Relaxed structures from a DFT study of interstitial N near the interface of SiO2 on Si(001) (model 2)

They can include metastable forms and reference structures, such as a clean host or a free molecule. Learned potentials proposed many of the starting structures, and made any amorphous part.

A periodic cell (H6NO84Si167, charge -1), relaxed in r2SCAN:
258
Lattice="12.1738 0 0 0 12.1738 0 0.0833 -0.0539 29.9199" pbc="T T T"
H 12.146 8.182 0.06
Si 9.087 6.935 0.192
Si 7.031 10.733 0.543
Si 4.13 5.244 0.681
O 7.872 7.913 0.665
Si 0.95 0.392 0.824
O 8.638 5.552 0.906
H 3.544 1.225 1.128
Si 10.076 2.994 1.095
O 3.901 6.798 1.067
Si 11.184 7.745 1.088
Si 4.931 1.752 1.23
Si 0.04 4.082 1.231
O 2.063 11.41 1.152
Si 10.923 11.627 1.26
Si 7.337 8.826 1.943
O 3.011 9.094 1.891
Si 6.162 0.041 2.221
Si 8.756 4.587 2.229
Si 1.154 2.321 2.303
Si 4.757 3.752 2.379
Si 3.567 7.646 2.426
Si 9.941 1.136 2.485
Si 12.078 6.061 2.465
Si 11.013 9.642 2.471
Si 2.532 10.555 2.467
Si 6.763 4.274 3.534
Si 5.612 7.998 3.519
Si 7.95 0.652 3.64
Si 9.051 9.18 3.627
Si 4.37 11.49 3.629
Si 2.976 2.998 3.688
Si 1.82 6.671 3.712
Si 10.295 5.455 3.821
Si 0.655 10.212 3.839
Si 11.666 1.801 3.881
Si 6.157 6.123 4.905
Si 3.699 1.161 4.988
Si 7.336 2.477 4.987
Si 4.963 9.711 5.032
Si 8.512 10.986 5.027
Si 2.417 4.833 5.06
Si 9.666 7.344 5.054
Si 0.068 12.098 5.141
Si 10.995 3.651 5.159
Si 1.248 8.423 5.184
Si 5.518 1.835 6.349
Si 4.32 5.477 6.317
Si 1.915 0.56 6.43
Si 9.137 3.03 6.429
Si 7.886 6.697 6.414
Si 3.13 9.088 6.424
Si 6.727 10.359 6.422
Si 10.354 11.533 6.418
Si 0.64 4.265 6.491
Si 11.528 7.881 6.45
Si 6.127 0.028 7.744
Si 4.92 3.661 7.723
Si 9.761 1.193 7.772
Si 1.274 2.398 7.784
Si 8.533 4.867 7.774
Si 12.17 6.078 7.833
Si 3.716 7.263 7.766
Si 7.309 8.524 7.778
Si 10.961 9.723 7.8
Si 2.507 10.921 7.79
Si 7.945 0.599 9.132
Si 11.604 1.784 9.132
Si 3.103 3.045 9.114
Si 6.725 4.247 9.139
Si 1.865 6.704 9.136
Si 9.132 9.108 9.145
Si 0.643 10.335 9.136
Si 4.324 11.594 9.122
Si 10.348 5.449 9.173
Si 5.511 7.898 9.154
Si 3.697 1.225 10.505
Si 7.33 2.406 10.503
Si 10.964 3.592 10.496
Si 2.485 4.865 10.473
Si 6.169 6.084 10.515
Si 9.748 7.3 10.509
Si 1.248 8.527 10.514
Si 4.918 9.772 10.466
Si 8.552 10.949 10.494
Si 0.041 12.149 10.531
Si 0.635 4.25 11.798
Si 4.322 5.482 11.828
Si 3.089 9.217 11.818
Si 6.729 10.359 11.846
Si 1.88 0.614 11.888
Si 5.51 1.817 11.889
Si 9.14 2.99 11.877
Si 7.991 6.658 11.923
Si 11.57 7.907 11.861
Si 10.376 11.509 11.886
Si 3.772 7.393 13.082
Si 9.698 1.13 13.241
Si 1.251 2.467 13.198
Si 4.934 3.676 13.231
Si 12.186 6.054 13.151
Si 7.407 8.577 13.203
Si 8.701 4.827 13.272
Si 11.006 9.709 13.303
Si 2.457 10.966 13.299
Si 6.049 12.124 13.256
Si 1.891 6.816 14.29
Si 11.58 1.764 14.487
Si 5.576 7.959 14.499
Si 7.854 0.491 14.636
Si 3.081 3.102 14.561
Si 6.81 4.276 14.551
Si 9.183 9.108 14.683
Si 0.637 10.358 14.7
Si 4.269 11.512 14.719
Si 10.626 5.358 14.799
Si 2.677 5.152 15.664
Si 6.434 6.221 15.836
Si 7.311 2.412 15.893
Si 9.502 7.097 15.917
Si 1.218 8.413 15.903
Si 12.12 0.07 15.998
Si 3.612 1.259 15.954
Si 10.972 3.358 16.065
Si 4.879 9.587 16.076
Si 8.475 10.892 16.148
O 7.945 6.675 16.456
Si 0.532 5.273 16.607
Si 4.33 6.118 17.011
N 0.16 3.661 17.132
Si 5.456 1.957 17.229
Si 11.534 7.546 17.153
Si 3.242 8.268 17.244
Si 10.073 0.124 17.267
Si 1.746 0.834 17.325
Si 9.216 2.417 17.272
Si 6.722 9.922 17.548
O 0.138 6.27 17.892
O 5.033 3.235 18.146
H 2.129 11.905 18.24
O 6.026 0.842 18.268
Si 1.169 2.913 18.309
O 11.214 8.582 18.372
O 2.501 3.832 18.642
Si 4.027 4.432 18.584
O 9.011 3.196 18.729
O 2.999 8.593 18.849
Si 6.023 11.594 19.026
O 8.798 7.787 19.336
Si 7.217 8.279 19.308
O 6.217 6.978 19.466
Si 10.126 8.703 19.545
O 9.603 10.217 19.54
Si 10.406 11.625 19.468
O 4.522 11.377 19.623
O 0.348 2.855 19.712
O 11.983 11.56 19.91
O 4.559 4.921 20.051
Si 8.818 3.174 20.334
O 7.064 11.689 20.274
Si 2.906 8.36 20.447
H 6.99 9.067 20.545
O 9.639 0.277 20.637
Si 5.245 6.286 20.596
O 7.781 1.999 20.733
O 2.279 0.025 20.775
O 1.406 7.926 20.867
O 10.912 8.515 20.929
O 8.144 4.506 20.978
O 4.033 7.305 20.954
Si 3.617 11.283 20.953
Si 8.087 0.456 21.088
O 10.253 2.972 21.05
Si 11.843 2.729 21.162
O 3.196 9.752 21.203
Si 0.708 12.068 21.172
O 0.095 1.276 21.731
Si 12.178 7.849 21.665
O 11.764 6.297 21.762
O 6.139 5.894 21.904
O 4.508 11.744 22.215
O 0.19 3.795 22.253
Si 7.243 4.769 22.309
O 0.665 10.979 22.344
H 7.949 0.184 22.521
O 6.533 3.393 22.81
Si 12.016 5.216 22.914
O 0.086 8.587 23.121
O 8.174 5.245 23.564
Si 12.207 10.149 23.554
O 1.117 5.74 23.738
Si 4.553 -0.015 23.767
O 4.905 1.554 23.805
O 10.694 10.695 23.79
O 10.769 5.222 23.931
Si 6.065 2.609 24.143
O 3.101 11.858 24.415
Si 9.372 4.772 24.56
O 5.68 11.364 24.599
O 9.459 3.155 24.684
O 8.185 10.609 24.77
O 7.275 1.799 24.877
O 0.941 10.394 24.886
O 3.211 5.197 25.045
O 5.587 6.326 24.977
O 6.294 8.855 24.95
Si 9.706 11.068 25.017
O 5.455 3.711 25.146
O 9.639 0.514 25.206
Si 1.624 5.375 25.208
Si 6.699 10.37 25.337
Si 8.8 1.887 25.434
Si 4.718 5.078 25.532
Si 2.357 10.917 25.488
O 0.952 3.951 25.639
Si 6.036 7.581 25.891
O 3.307 9.668 25.886
O 9.193 5.448 26.032
O 1.254 6.604 26.203
O 10.287 10.169 26.23
O 2.908 2.411 26.55
O 7.382 7.238 26.715
O 0.444 1.532 26.836
Si 1.379 2.88 26.785
O 2.123 11.707 26.876
O 8.796 2.215 27.015
O 4.859 7.89 26.956
O 6.645 10.528 26.968
O 4.71 5.155 27.149
H 3.63 2.624 27.152
Si 8.283 6.009 27.251
Si 3.725 8.976 27.299
O 12.005 8.485 27.5
Si 1.079 7.412 27.597
Si 11.111 9.856 27.574
Si 0.895 0.2 27.679
O 7.303 4.801 27.738
O 2.416 8.275 27.939
O 11.987 11.19 27.864
O 5.433 2.906 28.084
O 1.182 3.661 28.169
Si 5.774 4.498 28.16
O 5.503 0.283 28.272
O 4.404 10.046 28.323
Si 5.825 10.854 28.359
O 9.289 0.137 28.498
Si 8.889 1.708 28.532
O 9.16 6.572 28.5
O 0.913 6.253 28.735
O 9.989 9.765 28.765
Si 5.869 1.664 29.047
O 1.289 0.71 29.168
O 7.466 1.813 29.285
Si 1.327 4.771 29.314
O 9.889 2.634 29.401
O 5.517 5.111 29.623
Si 9.393 11.08 29.592
O 2.899 4.732 29.765

A periodic cell (H6NO84Si167, net moment 1 μB), relaxed in r2SCAN:
258
Lattice="12.1738 0 0 0 12.1738 0 0.0833 -0.0539 29.9199" pbc="T T T"
H 12.132 8.18 0.044
Si 9.065 6.953 0.201
Si 7.019 10.748 0.542
Si 4.1 5.252 0.679
O 7.854 7.939 0.662
Si 0.938 0.408 0.813
O 8.606 5.58 0.924
H 3.526 1.234 1.142
Si 10.047 3.005 1.072
O 3.875 6.81 1.053
Si 11.168 7.757 1.076
O 2.051 11.427 1.139
Si 4.912 1.763 1.225
Si 0.01 4.088 1.214
Si 10.911 11.644 1.248
Si 7.32 8.849 1.939
O 2.995 9.111 1.879
Si 6.152 0.06 2.212
Si 8.736 4.594 2.225
Si 1.135 2.337 2.289
Si 4.739 3.764 2.373
Si 12.058 6.07 2.446
Si 3.547 7.661 2.408
Si 9.924 1.153 2.47
Si 11.002 9.657 2.453
Si 2.52 10.573 2.451
Si 6.743 4.287 3.526
Si 5.594 8.013 3.499
Si 7.936 0.673 3.627
Si 9.041 9.201 3.611
Si 4.359 11.509 3.61
Si 2.956 3.014 3.673
Si 1.798 6.686 3.689
Si 10.279 5.469 3.808
Si 0.64 10.234 3.818
Si 11.649 1.821 3.864
Si 6.141 6.144 4.884
Si 3.686 1.179 4.965
Si 7.321 2.495 4.977
Si 2.399 4.853 5.037
Si 9.65 7.364 5.031
Si 4.949 9.729 5.006
Si 8.504 11.01 5.006
Si 10.983 3.67 5.144
Si 0.056 12.12 5.12
Si 1.231 8.443 5.154
Si 5.499 1.852 6.332
Si 4.301 5.502 6.287
Si 1.905 0.586 6.403
Si 9.124 3.055 6.412
Si 7.868 6.726 6.389
Si 11.511 7.909 6.42
Si 3.112 9.115 6.387
Si 6.716 10.381 6.389
Si 10.343 11.562 6.395
Si 0.626 4.291 6.472
Si 6.114 0.037 7.718
Si 4.897 3.687 7.691
Si 8.517 4.898 7.745
Si 3.694 7.295 7.723
Si 9.752 1.22 7.752
Si 1.264 2.422 7.757
Si 12.157 6.113 7.802
Si 7.298 8.558 7.75
Si 10.95 9.753 7.77
Si 2.502 10.947 7.756
Si 7.933 0.609 9.098
Si 11.598 1.81 9.108
Si 3.086 3.074 9.089
Si 6.703 4.276 9.098
Si 10.332 5.494 9.135
Si 1.85 6.747 9.099
Si 5.481 7.945 9.104
Si 9.121 9.151 9.116
Si 0.638 10.377 9.09
Si 4.314 11.605 9.1
Si 7.294 2.419 10.443
Si 10.96 3.64 10.445
Si 2.466 4.91 10.434
Si 6.121 6.129 10.441
Si 0.038 -0.005 10.503
Si 3.688 1.245 10.462
Si 9.745 7.348 10.476
Si 1.253 8.584 10.469
Si 4.905 9.789 10.461
Si 8.553 10.982 10.487
Si 1.88 0.639 11.846
Si 9.128 2.983 11.777
Si 0.619 4.309 11.762
Si 4.304 5.523 11.787
Si 7.924 6.751 11.828
Si 11.573 8.009 11.811
Si 3.071 9.244 11.821
Si 6.726 10.386 11.832
Si 5.491 1.829 11.851
Si 10.389 11.535 11.879
Si 1.25 2.511 13.121
Si 8.505 4.832 13.057
Si 12.168 6.159 13.077
Si 3.737 7.399 13.084
Si 6.047 -0.019 13.233
Si 9.736 1.184 13.195
Si 4.905 3.7 13.161
Si 7.408 8.616 13.21
Si 11.018 9.75 13.335
Si 2.469 11.017 13.291
Si 10.296 5.506 14.347
Si 1.854 6.847 14.323
Si 11.598 1.896 14.447
Si 3.055 3.157 14.488
Si 6.757 4.255 14.517
Si 5.554 8.001 14.472
Si 7.903 0.488 14.552
Si 9.197 9.112 14.73
Si 0.664 10.459 14.724
Si 4.276 11.569 14.726
Si 11.065 3.775 15.735
Si 2.527 5.124 15.696
Si 7.34 2.359 15.808
Si 6.338 6.208 15.764
Si 3.595 1.365 15.901
Si 9.381 7.019 15.896
Si 1.355 8.516 15.922
Si 12.141 0.228 15.982
Si 4.918 9.636 16.078
Si 8.522 10.948 16.11
O 7.833 6.627 16.417
O 12.183 8.068 16.757
N 10.01 3.62 17.041
Si 0.551 4.839 16.987
Si 4.261 6.14 16.981
Si 5.479 2.024 17.14
Si 10.109 0.164 17.228
Si 1.726 1.104 17.306
Si 11.311 6.801 17.323
Si 3.318 8.321 17.297
Si 9.042 2.345 17.49
Si 6.767 10.041 17.515
O 5.364 3.443 17.922
H 2.125 0.074 18.299
O 5.774 0.916 18.274
Si 1.429 3.228 18.448
Si 4.329 4.492 18.59
O 10.539 9.767 18.737
O 2.937 3.714 18.839
O 10.98 7.118 18.887
O 3.061 8.562 18.912
O 8.396 2.521 18.992
Si 5.978 11.667 18.988
Si 10.666 11.32 19.231
Si 7.155 8.533 19.402
O 6.27 7.155 19.467
Si 10.297 8.409 19.581
O 4.547 11.266 19.645
O 8.71 8.161 19.707
O 12.174 11.603 19.794
O 0.715 3.092 19.887
O 4.929 4.935 20.025
O 7.051 11.853 20.175
Si 8.83 2.788 20.53
Si 2.986 8.306 20.516
O 9.65 11.599 20.471
O 10.434 2.821 20.566
Si 5.428 6.35 20.616
H 6.674 9.333 20.554
O 2.375 -0.01 20.845
O 1.49 7.844 20.929
O 4.118 7.237 20.995
O 11.057 8.659 20.978
Si 3.69 11.222 21.009
Si 11.934 2.748 21.123
O 8.22 4.166 21.124
Si 0.784 12.061 21.143
Si 8.28 12.123 21.17
O 3.254 9.695 21.284
O 8.354 1.546 21.457
O 0.167 1.283 21.665
Si 0.079 7.865 21.729
O 11.733 6.34 21.807
O 6.39 5.958 21.867
O 4.612 11.69 22.245
O 12.095 3.775 22.344
Si 7.283 4.685 22.349
O 0.624 10.972 22.303
H 8.079 11.423 22.433
O 6.373 3.421 22.795
Si 11.945 5.247 22.962
O 0.18 8.592 23.183
O 8.17 5.125 23.637
Si 12.215 10.167 23.558
O 1.12 5.686 23.715
O 4.899 1.528 23.846
O 10.686 10.663 23.785
Si 4.59 12.129 23.796
O 10.745 5.344 24.024
Si 6.044 2.605 24.15
O 3.123 11.822 24.398
Si 9.395 4.747 24.635
O 9.579 3.136 24.726
O 5.707 11.361 24.661
O 7.328 1.837 24.789
O 8.197 10.564 24.82
O 0.93 10.462 24.888
O 3.203 5.146 25.037
O 5.56 6.303 24.972
O 6.284 8.835 24.964
Si 9.716 11.045 25.026
O 9.645 0.492 25.189
O 5.467 3.682 25.199
Si 1.618 5.347 25.198
Si 8.83 1.878 25.41
Si 6.709 10.337 25.379
Si 4.706 5.05 25.543
Si 2.362 10.923 25.495
O 0.922 3.938 25.639
Si 6.014 7.554 25.892
O 3.279 9.652 25.897
O 9.181 5.4 26.101
O 1.259 6.589 26.18
O 10.318 10.169 26.239
O 2.89 2.41 26.523
O 7.356 7.201 26.718
O 0.427 1.513 26.829
Si 1.36 2.863 26.776
O 2.145 11.725 26.88
O 8.753 2.187 26.995
O 4.839 7.872 26.955
O 6.647 10.487 27.009
H 3.604 2.581 27.147
O 4.692 5.153 27.158
Si 8.255 5.988 27.288
Si 3.707 8.955 27.305
O 12 8.464 27.493
Si 1.07 7.39 27.58
Si 11.125 9.843 27.585
Si 0.9 0.194 27.678
O 7.282 4.781 27.782
O 2.403 8.247 27.945
O 12.019 11.164 27.886
O 5.401 2.894 28.09
O 1.176 3.634 28.169
Si 5.746 4.485 28.172
O 5.468 0.265 28.27
O 4.386 10.021 28.335
Si 5.801 10.837 28.374
O 9.29 0.132 28.484
Si 8.863 1.697 28.514
O 9.135 6.581 28.517
O 0.885 6.23 28.713
O 9.995 9.762 28.77
Si 5.843 1.647 29.04
O 1.284 0.728 29.162
O 7.441 1.781 29.272
Si 1.304 4.757 29.3
O 9.85 2.641 29.382
O 5.488 5.104 29.632
Si 9.387 11.081 29.58
O 2.87 4.729 29.772

A periodic cell (H6NO84Si167, charge -1), relaxed in r2SCAN:
258
Lattice="12.1738 0 0 0 12.1738 0 0.0833 -0.0539 29.9199" pbc="T T T"
H 12.12 8.19 0.058
Si 9.068 6.956 0.205
Si 7.021 10.749 0.542
Si 4.112 5.244 0.683
O 7.848 7.937 0.656
Si 0.938 0.407 0.812
O 8.605 5.579 0.918
H 3.523 1.23 1.115
Si 10.054 3.006 1.069
O 3.858 6.798 1.052
Si 11.163 7.758 1.091
O 2.045 11.419 1.136
Si 4.908 1.759 1.222
Si 0.018 4.092 1.226
Si 10.908 11.644 1.246
Si 7.313 8.843 1.937
O 2.984 9.1 1.876
Si 6.144 0.054 2.212
Si 8.733 4.589 2.219
Si 1.132 2.331 2.295
Si 4.735 3.754 2.378
Si 3.537 7.652 2.41
Si 9.918 1.152 2.466
Si 12.051 6.069 2.46
Si 10.99 9.66 2.459
Si 2.511 10.564 2.45
Si 6.741 4.273 3.527
Si 5.585 8.002 3.498
Si 7.93 0.665 3.627
Si 9.029 9.191 3.613
Si 4.349 11.498 3.609
Si 2.952 3.005 3.679
Si 1.794 6.678 3.698
Si 10.268 5.459 3.813
Si 0.632 10.228 3.82
Si 11.641 1.813 3.866
Si 6.13 6.128 4.885
Si 3.678 1.166 4.968
Si 7.312 2.481 4.982
Si 2.391 4.843 5.045
Si 9.636 7.352 5.037
Si 4.938 9.717 5.007
Si 8.492 10.998 5.007
Si 0.047 12.111 5.122
Si 10.972 3.659 5.151
Si 1.218 8.435 5.157
Si 5.489 1.833 6.338
Si 4.292 5.485 6.298
Si 1.895 0.573 6.407
Si 9.113 3.039 6.42
Si 7.853 6.705 6.394
Si 11.5 7.892 6.424
Si 3.098 9.103 6.388
Si 6.705 10.364 6.393
Si 10.333 11.546 6.394
Si 0.617 4.276 6.479
Si 6.099 0.016 7.726
Si 4.886 3.664 7.702
Si 3.675 7.283 7.727
Si 9.739 1.199 7.755
Si 1.255 2.407 7.764
Si 8.501 4.879 7.758
Si 12.145 6.096 7.81
Si 7.275 8.533 7.754
Si 10.938 9.736 7.768
Si 2.49 10.934 7.759
Si 7.918 0.593 9.102
Si 11.587 1.787 9.107
Si 3.078 3.045 9.106
Si 6.686 4.257 9.115
Si 10.321 5.47 9.145
Si 1.839 6.722 9.111
Si 5.453 7.934 9.114
Si 9.106 9.123 9.103
Si 0.627 10.352 9.091
Si 4.301 11.577 9.111
Si 2.459 4.882 10.448
Si 6.079 6.115 10.447
Si 3.689 1.211 10.48
Si 7.285 2.398 10.46
Si 10.95 3.608 10.452
Si 9.732 7.331 10.475
Si 1.241 8.562 10.476
Si 4.872 9.768 10.492
Si 8.523 10.945 10.467
Si 0.03 12.146 10.497
Si 9.118 2.972 11.797
Si 0.615 4.255 11.768
Si 4.283 5.489 11.823
Si 7.886 6.758 11.802
Si 11.568 7.973 11.815
Si 6.701 10.393 11.841
Si 10.36 11.504 11.838
Si 1.881 0.574 11.852
Si 5.486 1.817 11.879
Si 3.047 9.182 11.866
Si 8.454 4.855 13.027
Si 1.291 2.45 13.116
Si 12.162 6.11 13.071
Si 9.704 1.125 13.176
Si 4.896 3.675 13.211
Si 3.673 7.325 13.157
Si 7.346 8.611 13.199
Si 6.056 -0.017 13.273
Si 10.996 9.741 13.303
Si 2.443 10.955 13.334
Si 10.25 5.518 14.304
Si 11.623 1.748 14.359
Si 1.813 6.667 14.417
Si 3.058 3.11 14.548
Si 6.761 4.294 14.536
Si 5.521 7.958 14.499
Si 7.888 0.565 14.623
Si 9.143 9.174 14.669
Si 4.277 11.521 14.737
Si 0.617 10.355 14.76
Si 11.11 3.705 15.436
Si 6.379 6.228 15.827
Si 9.434 7.124 15.824
Si 3.703 1.316 15.936
Si 7.509 2.516 15.898
Si 2.427 4.959 15.875
Si 1.177 8.332 15.944
Si 12.183 0.174 15.999
Si 4.864 9.584 16.093
Si 8.507 10.983 16.137
O 7.914 6.679 16.41
Si 4.249 6.051 16.977
N 10.639 3.596 17.139
Si 11.486 7.322 17.1
Si 10.143 0.225 17.236
Si 5.608 2.033 17.172
Si 0.164 4.378 17.183
Si 1.829 0.972 17.326
Si 3.228 8.22 17.258
Si 9.35 2.548 17.487
Si 6.749 9.985 17.526
O 12.017 5.906 17.722
O 5.264 3.333 18.085
O 6.073 0.892 18.232
H 2.153 12.013 18.233
O 11.303 8.289 18.395
Si 1.423 3.021 18.552
Si 4.251 4.457 18.666
O 3.007 8.556 18.864
O 8.732 2.841 18.987
O 2.829 3.733 18.998
Si 6.061 11.659 19.008
O 8.838 7.809 19.332
Si 7.296 8.399 19.303
O 9.807 10.177 19.376
Si 10.522 11.631 19.389
O 6.255 7.149 19.479
Si 10.221 8.638 19.521
O 4.57 11.449 19.636
O 0.596 2.785 19.938
O 12.088 11.622 19.872
O 4.879 4.955 20.084
O 7.124 11.77 20.23
Si 2.952 8.354 20.466
H 7.134 9.211 20.534
O 9.712 0.215 20.574
Si 8.828 3.027 20.585
Si 5.379 6.389 20.628
O 2.332 0.038 20.849
O 1.458 7.93 20.923
O 10.961 8.501 20.938
O 10.373 2.966 21.045
O 4.072 7.29 20.975
Si 3.679 11.301 20.969
O 8.18 4.417 21.117
Si 8.213 0.279 21.195
O 3.273 9.76 21.183
Si 0.754 12.05 21.202
O 7.964 1.872 21.333
Si 11.934 2.68 21.301
Si 12.215 7.823 21.69
O 11.823 6.258 21.759
O 0.106 1.202 21.867
O 6.305 6.07 21.933
O 4.58 11.734 22.238
O 0.673 10.875 22.29
O 0.208 3.752 22.418
Si 7.249 4.826 22.384
H 8.143 11.811 22.506
O 6.365 3.549 22.851
Si 12.038 5.221 22.965
O 0.076 8.54 23.16
Si 12.213 10.117 23.547
O 8.173 5.228 23.667
Si 4.586 -0.008 23.786
O 4.907 1.567 23.827
O 1.136 5.778 23.774
O 10.709 10.69 23.781
O 10.775 5.29 23.959
Si 6.042 2.654 24.153
O 3.126 11.849 24.411
Si 9.411 4.779 24.615
O 5.713 11.388 24.635
O 9.549 3.163 24.718
O 7.319 1.859 24.78
O 8.206 10.582 24.797
O 0.956 10.396 24.866
O 5.579 6.317 24.991
O 6.29 8.857 24.957
Si 9.725 11.065 25.012
O 3.217 5.171 25.079
O 9.64 0.513 25.184
O 5.454 3.685 25.248
Si 1.635 5.383 25.236
Si 8.818 1.898 25.405
Si 6.715 10.364 25.356
Si 2.366 10.917 25.482
O 0.942 3.962 25.647
Si 4.721 5.072 25.574
Si 6.038 7.578 25.895
O 3.308 9.667 25.895
O 9.236 5.433 26.095
O 1.278 6.607 26.237
O 10.325 10.182 26.226
O 2.884 2.403 26.59
O 7.392 7.228 26.703
O 0.427 1.535 26.833
Si 1.356 2.887 26.794
O 2.116 11.716 26.862
O 8.748 2.199 26.993
O 4.871 7.9 26.968
O 6.658 10.517 26.987
H 3.613 2.663 27.164
O 4.712 5.188 27.188
Si 8.29 6.013 27.274
Si 3.732 8.982 27.309
O 12.017 8.493 27.517
Si 1.091 7.423 27.623
Si 11.122 9.863 27.583
Si 0.895 0.209 27.675
O 7.307 4.812 27.769
O 11.997 11.194 27.887
O 2.428 8.286 27.962
O 5.427 2.923 28.1
O 1.139 3.676 28.171
Si 5.777 4.512 28.186
O 5.502 0.293 28.259
O 4.405 10.059 28.33
Si 5.826 10.865 28.363
O 9.277 0.141 28.482
Si 8.869 1.71 28.514
O 9.157 6.597 28.517
O 0.921 6.269 28.765
O 9.984 9.773 28.758
Si 5.86 1.67 29.046
O 1.291 0.731 29.16
O 7.457 1.814 29.288
Si 1.318 4.775 29.321
O 9.873 2.643 29.373
Si 9.383 11.089 29.58
O 5.518 5.118 29.653
O 2.895 4.709 29.754
